First-principles data

With HSE06 hybrid DFT, we obtain for (C6H8N4)I2 [C2/m, No. 12] a computed energy gap of 3.8 eV. With r2SCAN+rVV10, we obtain for La4AsSe2S [P2/m, No. 10] a computed energy gap of 0.0 eV. With HSE06 hybrid DFT, we obtain for InGeAsS [P3m1, No. 156] a computed energy gap of 1.1 eV. Calculations on NbSr2TlO6 [P21/c, No. 14] with HSE06 hybrid DFT yield a computed energy gap of 3.5 eV. With HSE06 hybrid DFT, we obtain for Fr2OsBrClF4 [Fmm2] a computed energy gap of 2.0 eV. With HSE06 hybrid DFT, we obtain for OsTl3K2O6 [C2/m, No. 12] a computed energy gap of 0.2 eV. Calculations on EuNaFr2Cl6 [Fm-3m, No. 225] with HSE06 hybrid DFT yield a computed energy gap of 2.5 eV. With HSE06 hybrid DFT, we obtain for YSmS2Cl2 [Pmm2, No. 25] (remark: 4f levels left out) a computed energy gap of 3.8 eV. With r2SCAN meta-GGA, we obtain for SrCoNb2N4 [Cmcm] a computed energy gap of 0.0 eV. With HSE06 hybrid DFT, we obtain for Au2P7 [C2/m, No. 12] a computed energy gap of 1.0 eV. With HSE06 hybrid DFT, we obtain for CrFeMnO4 [P4122, No. 91] a computed energy gap of 2.7 eV. With HSE06 hybrid DFT, we obtain for Bi2AuBa2 [C2/m, No. 12] a computed energy gap of 0.0 eV. With r2SCAN meta-GGA, we obtain for Zr2Fe3Si4 [Cmce] a computed energy gap of 0.0 eV. Calculations on Ga6RhCa [P4/mmm, No. 123] with r2SCAN meta-GGA yield a computed energy gap of 0.0 eV. With HSE06 hybrid DFT, we obtain for LiAc3Mn2O9 [P-3m1] a computed energy gap of 3.7 eV. With HSE06 hybrid DFT, we obtain for Na5TaS4Cl2 [Amm2] a computed energy gap of 3.6 eV. Calculations on Ac2YRb3S6 [C2/m, No. 12] with HSE06 hybrid DFT yield a computed energy gap of 3.6 eV. Calculations on Na2CdTe2 [Ibam] with r2SCAN+rVV10 yield a computed energy gap of 2.0 eV. Calculations on SnPdSb [P21/c, No. 14] with HSE06 hybrid DFT yield a computed energy gap of 0.0 eV. With r2SCAN+rVV10, we obtain for C4HN5 [P21/c, No. 14] a computed energy gap of 4.2 eV. With HSE06 hybrid DFT, we obtain for La5Si3N9 [Cmce, No. 64] a computed energy gap of 2.9 eV. Calculations on IrPuMg2O8 [Cmmm, No. 65] with HSE06 hybrid DFT yield a computed energy gap of 0.9 eV. Calculations on SnVP2O8 [P21/m, No. 11] with HSE06 hybrid DFT yield a computed energy gap of 1.4 eV. With HSE06 hybrid DFT, we obtain for Ru3Sr2O10 [P-1, No. 2] a computed energy gap of 1.2 eV.